Calculated properties

SCAN+rVV10 run on Nb6PdGa [P-3] finished: density of states within about 0.4 eV of the Fermi level = 0.946 states/eV per atom